{"compound": "barium iron tantalate (Ba2FeTaO6)", "space_group": "P4/mmm, No. 123", "method": "DFT-PBEsol", "lattice constant a [Å]": 3.987, "lattice constant c [Å]": 8.314, "density [g/cm³]": 7.631, "mean distance to the nearest neighbour [Å]": 2.136}
{"compound": "MoTeO6", "space_group": "Pmn21", "system": "-1% biaxial strain in the (010) plane", "method": "DFT-PBE", "calculated band gap [eV]": 0.00}
{"compound": "magnesium metasilicate (MgSiO3)", "space_group": "C2/m, No. 12", "experiment": "MgSiO3 (enstatite, Pbca): density = 3.19 g/cm³ (initial density before shock)", "method": "DFT-PBEsol", "lattice constant a [Å]": 12.53, "lattice constant b [Å]": 2.902, "lattice constant c [Å]": 5.607, "density [g/cm³]": 3.325, "mean distance to the nearest neighbour [Å]": 1.704, "β of the conventional cell [°]": 100.3}
{"compound": "B1 scandium monoselenide", "method": "DFT (r2SCAN)", "density of states within about 0.2 eV of the Fermi level [states/eV per atom]": 0.605, "mean Fermi velocity [10⁵ m/s]": 6.625}